Sn3Si7 (#119), -0.5% biaxial strain in the (001) plane | r2SCAN+rVV10 | volume: 23.7 Å³/atom
Na2LiRhH6 (#164), -1.6% biaxial strain in the (0001) plane | HSE06 | volume: 11.3 Å³/atom
Rb3KS2 (#115) | PBEsol | volume: 36.6 Å³/atom
TaAg2In (#99) | PBEsol | volume: 17.8 Å³/atom